With r2SCAN, we obtain for KNiRhS3 (P21/m, no. 11) a m_h* along b of 0.70 m₀ and a hole effective mass along [101] of 4.3 m₀.
With r2SCAN, we obtain for Sc4O4S3 (Amm2, no. 38) a m_h* along b of 0.35 m₀, a hole effective mass along a of 1.1 m₀ and a hole effective mass along the c axis of 2.3 m₀.